First-principles data

B₂PN [#6]
functional: rev-vdW-DF2
volume: 12.3 Å³ per atom

Mo8Cr [I4/mmm], +2% biaxial strain in the (001) plane
functional: r2SCAN
density of states within about 0.2 eV of the Fermi level: 0.595 states/eV per atom
mean in-plane stress, positive in tension: 10.18 GPa

Be₄CsAs₃ [#123]
functional: PET-MAD-S 1.6 (machine-learned potential)
volume: 18.7 Å³ per atom

C6H18SSi2 [C2/c]
functional: HSE06+D3
calculated band gap: 5.94 eV

Cu₆Ba₃SiGe₂ [#12], C2/m-ordered, unlike-pair fraction 67%
functional: PBEsol
density of states within about 0.4 eV of the Fermi level: 0.453 states/eV per atom

Sr₆AsP₂At₃ [#12], C2/m-ordered, unlike-pair fraction 67%
functional: r2SCAN
volume: 36.5 Å³ per atom

Ag₅Mn [#65]
functional: r²SCAN+rVV10
net moment: 0.75 μB per atom

CsKO8BrCl [R3m]
functional: vdW-DF
volume: 18.6 Å³ per atom